Calculated properties

| Compound | Symmetry | Method | Result |
|---|---|---|---|
| ZrY2CaNaKSb2SeCl2 | P4/nmm, #129 | LDA | formation energy -1.55 eV per atom |
| ScCuLa2O6 | P21/c, #14 | HSE06 | calculated band gap 2.71 eV |